Simulation summary

compound & space group & system & theory & remark & result \\
\hline
CH3CH2CH2CH2* → CH3CH2CH2CH* + H* on C49 TiSi2(021) (Si-terminated, a < c < b setting) & - & - & RPBE//rev-vdW-DF2 & - & activation energy (E_a) relative to the adsorbed reactant state 0.92 eV \\
missing O atom near the interface of amorphous Al2O3 with amorphous SiO2 & - & 2.1 Å into the amorphous Al2O3 from interface 1, at a site bonded to 3 Al & r2SCAN & one site in one model; an unsure charge correction; a lower structure may be missing; the same calculation in HSE06 missed its lab check & (+2/0) charge transition level above the a-Al2O3 VBM 2.96 eV \\
β-Si3N4 & P63/m & H on N's site, on the 2c site with 3 Si neighbours at a mean 1.73 Å & r2SCAN & - & closest hydrogen–silicon distance, charge state +2 1.75 Å; off-center displacement of H (charge state +2) 0.31 Å; closest hydrogen–silicon distance, charge state 0 1.42 Å; off-center displacement of H (charge state 0) 0.71 Å; closest hydrogen–silicon distance, charge state -2 1.58 Å; off-center displacement of H (charge state -2) 1.26 Å \\
the gas-phase dissociative ionization e⁻ + RuI2(CO)4 → RuI2(CO)3 + CO⁺ + 2 e⁻ & - & - & r²SCAN-D4//ωB97X-D3(BJ) & not checked against measurements & thermodynamic threshold energy at 0 K 15.23 eV \\